DFT results

Q: What does rev-vdW-DF2 give for a two-dimensional crystal of GaSe?
A: The electron affinity χ is 4.27 eV.

Q: What does MS-B86bl give for a sheet of BSe (two layers, turned 180°, Se over B)?
A: The electron affinity χ is 2.78 eV.

Q: What does r²SCAN+D3(BJ) give for a two-dimensional crystal of Po₃Bi₂ (parallel bilayer, Po-on-Po stacking)?
A: The electron affinity χ is 4.37 eV.

Task: estimate the HISS result for a sheet of PbZnSeTe (two layers, turned 180°, Se over Zn) (remark: doubtful).
Answer: electron affinity χ 4.34 eV

Q: What does r²SCAN+D4 give for a two-dimensional crystal of SiS₂ (double layer, interlayer rotation 180°, S–S eclipsed across the interface)?
A: The electron affinity χ is 5.01 eV.

Task: estimate the HISS result for a sheet of GeP (two layers, parallel, P over P).
Answer: electron affinity χ 4.30 eV

Task: estimate the vdW-DF-C09 result for a sheet of LuOBr (two layers, parallel, Br over Lu).
Answer: electron affinity χ 3.45 eV

Task: estimate the HSEsol result for a two-dimensional crystal of ordered GaTe₀.₅Se₀.₅ (remark: doubtful).
Answer: electron affinity χ 3.56 eV

Q: What does r²SCAN+D3(BJ) give for a two-dimensional crystal of Po₂Bi₂S (two monolayers in the same orientation, polonium above sulfur)?
A: The electron affinity χ is 4.35 eV.

Task: estimate the rev-vdW-DF2 result for a two-dimensional crystal of PbAt₂ (two monolayers in the same orientation, astatine above lead).
Answer: electron affinity χ 4.10 eV

Q: What does rVV10 give for a two-dimensional crystal of CaMgSbI (two monolayers in the same orientation, iodine above antimony)?
A: The electron affinity χ is 3.75 eV.

Q: What does HSE06@PBE give for a two-dimensional crystal of CdBr₂ (bilayer, 0° twist, Br over deeper-lying Br)?
A: The electron affinity χ is 3.79 eV.

Q: What does HISS give for a two-dimensional crystal of NiO₂ (two monolayers in the same orientation, oxygen above nickel)?
A: The electron affinity χ is 6.89 eV.

Task: estimate the r²SCAN+rVV10 result for a two-dimensional crystal of Ca₂In₂S₅ (two monolayers in the same orientation, sulfur above indium).
Answer: electron affinity χ 4.71 eV

Task: estimate the MS0 result for a two-dimensional crystal of Mg₂Ga₂S₅ (parallel bilayer, S-on-S stacking).
Answer: electron affinity χ 3.75 eV

Q: What does LDA give for a sheet of In2SeS (two layers, parallel, S over a hollow) (remark: doubtful)?
A: The electron affinity χ is 4.66 eV.